| formula | space group | system | functional | remark | result | lab value |
|---|---|---|---|---|---|---|
| BaCaIr$_2$Ge$_6$ | Amm2 | - | HSE06 | - | ΔE$_f$ -0.55 eV per atom | - |
| Al$_3$InPAsSb$_2$ | Amm2 | - | PBEsol+D3(BJ)-ATM | - | ΔE$_f$ -0.15 eV per atom | - |
| Fr2AgAsCl6 | Fm-3m | - | GGA-PBEsol | - | atomic volume 27.7 Å³ per atom | - |
| CdRh$_2$ | Fd$\bar{3}$m | - | vdW-DF-cx | - | DOS near E$_F$ (about ±0.2 eV) 1.231 states/eV per atom | - |
| BaLaCoSe$_4$ | I4mm | - | HSE06 | - | DOS near E$_F$ (about ±0.2 eV) 0.088 states/eV per atom | - |
| Li$_2$AgAuTiS$_4$ | I222 | - | HSE06 | - | computed energy band gap 2.16 eV | - |
| MgHgZnCdTe4 | Cm | -3% biaxial strain in the (010) plane | GAM | - | computed lowest direct bandgap 0.472 eV | - |
| B$_2$PSb | R3m | - | PET-OMAD-S (machine-learned potential) | - | Tr(κ$_L$)/3 at 300 K 123.1 W m-1 K-1; lattice thermal conductivity perpendicular to the c axis at 300 K 133.9 W m-1 K-1; κ$_{ph}$ ∥ c at 300 K 101.5 W m-1 K-1; Tr(κ$_L$)/3 at 300 K with zero isotopic mass variance 143.9 W m-1 K-1 | - |
| Ga2AlB3N2As4 | Cm | - | GGA-PBEsol | - | calculated density 5.040 g/cm^3; average nearest-neighbor distance 1.915 Å; cell length a 17.98 Å; lattice parameter b 3.404 Å; lattice parameter c 6.005 Å; ∠(a, c) of the conventional cell 109.2 ° | - |
| MgBeGe$_2$As$_4$ | I$\bar{4}$ | - | revTPSS | doubtful: it includes the strain energy of another functional's geometry | ΔE$_f$ -0.20 eV per atom | - |
| PdAuAgIn | I$\bar{4}$m2 | -3.6% biaxial strain in the (100) plane, other dimensions held | r²SCAN | - | average nearest-neighbor distance 2.766 Å; shortest Au–X distance (X in the first shell) 2.772 Å; longest Au–neighbour distance in the first coordination sphere 2.934 Å | - |
| SrCaRuH$_6$ | F$\bar{4}$3m | - | GGA-PBEsol | - | atomic volume 11.0 Å³ per atom | - |
| AlB2-type MgB$_2$ | P6/mmm | - | LDA | - | DOS near E$_F$ (about ±0.2 eV) 0.231 states/eV per atom; Fermi velocity averaged over the Fermi surface 8.414 10⁵ m/s | - |
| MoTi | Pm$\bar{3}$m | - | LDA | without LO-TO splitting | highest phonon wavenumber at q = 0 (without LO–TO splitting) 253 cm-1 | - |
| Bi$_2$O$_3$ | R$\bar{3}$c | - | HSE06 | - | ΔE$_f$ -1.05 eV per atom | Bi2O3 (monoclinic, P21/c): formation enthalpy = -574 kJ/mol (298 K) |
| Zr2NiP | Amm2 | - | GGA-PBEsol | - | DOS near E$_F$ (about ±0.2 eV) 0.778 states/eV per atom; Fermi velocity averaged over the Fermi surface 2.711 10⁵ m/s; modulus of rigidity (Hill average) 86.04 GPa; polycrystalline Young's modulus (Hill) 219.9 GPa; direction-averaged Drude plasma frequency 3.083 eV; ρ$_{0λ}$ averaged over transport directions 15.86 10⁻¹⁶ Ω m² | - |
| La2AsTe | R-3m | +1% biaxial strain in the (11-20) plane | r²SCAN | - | lattice parameter c 22.61 Å; calculated density 6.163 g/cm^3; average nearest-neighbor distance 3.121 Å; shortest As–X distance (X in the first shell) 3.059 Å; longest As–neighbour distance in the first coordination sphere 3.086 Å; lattice strain Δd/d$_0$ of the (11$\bar{2}$0) planes -0.728 % | - |
| ordered Sn$_{0.9}$Si$_{0.1}$ | I$\bar{4}$ | - | HSE03 | - | computed energy band gap 0.00 eV | - |
| Au3Ge | Pm-3m | - | GGA-PBEsol | - | DOS near E$_F$ (about ±0.2 eV) 0.299 states/eV per atom; modulus of rigidity (Hill average) 7.85 GPa; polycrystalline Young's modulus (Hill) 23.11 GPa; elastic modulus C$_{11}$ 146.3 GPa; elastic modulus C$_{12}$ 131.0 GPa; elastic modulus C$_{44}$ 7.99 GPa | - |
| ZnPbSb2 | I-42d | - | HISS | - | atomic volume 32.4 Å³ per atom | - |
| ordered Mg$_{0.8}$Zn$_{0.2}$O | Immm | -3% biaxial strain in the (010) plane | LDA | - | atomic volume 8.8 Å³ per atom | - |
| Zn$_3$SnTe$_4$ | I$\bar{4}$2m | - | r²SCAN | - | hole eff. mass (directional harmonic avg.) 0.493 m0 | - |
| Nb$_5$Ge | Cmmm | - | HSE06 | - | computed energy band gap 0.00 eV | - |
| Ta$_3$Si$_2$ | P4/mbm | - | r²SCAN | - | ΔE$_f$ -0.60 eV per atom | - |